Simulation summary

Calculations on sulvanite Cu3NbS4 (P-43m) with HSE06 with spin-orbit coupling yield a linear spin-splitting coefficient at the conduction band minimum (HSE06) of 0.07 eV Å, a Rashba character of the spin texture around the conduction band minimum in HSE06 of 0.00 %, a single-axis share of the spin texture at the conduction band minimum in HSE06 of 50 %, an overall single-axis fraction of the CBM spin texture (HSE06) of 33 %, a valley splitting energy at the top of the valence band with the HSE06 hybrid functional of 0.000 meV and an offset of the smallest direct gap above the band gap from the HSE06 hybrid functional with spin-orbit interaction of 0.54 eV.
With HSE06 with spin-orbit coupling, we obtain for cubic Ru2TiSi (Fm-3m) a linear spin-splitting coefficient at the conduction band minimum (HSE06) of 0.00 eV Å, a Rashba character of the spin texture around the conduction band minimum in HSE06 of 0.00 %, a valley splitting energy at the top of the valence band with the HSE06 hybrid functional of 0.000 meV and an offset of the smallest direct gap above the band gap from the HSE06 hybrid functional with spin-orbit interaction of 0.54 eV.